Simulation summary

Q: What does r2SCAN+rVV10 give for PtGeS4 (C2/m)?
A: The band center ε_3p − E$_{VBM}$ of occupied S states is -2.97 eV.

Task: estimate the r2SCAN + spin-orbit coupling result for NaTl$_{3}$Ce$_{2}$S$_{6}$ (No. 12).
Answer: valence-band spin splitting Δ$_{v}$ 0.00 meV, valence-band spin-splitting coefficient α 0.00 eV Å, conduction-electron spin splitting 0.00 meV and conduction-band spin-splitting constant α 0.00 eV Å

Q: What does r2SCAN+U give for Cd$_{2}$MnNpO$_{6}$ (No. 148)?
A: The in-plane (ab) electron effective mass is 3.4 m0 and the electron m* (∥ c) is 2.9 m0.

Task: estimate the r2SCAN+rVV10 shifted to the HSE06 gap result for SbBO$_{3}$ (No. 14).
Answer: long-wavelength refractive index 1.93, ion-clamped dielectric constant 3.73, refractive index at 589 nm 1.98, birefringence Δn at long wavelengths 0.087, birefringence at a wavelength of 589 nm 0.098 and Abbe coefficient 30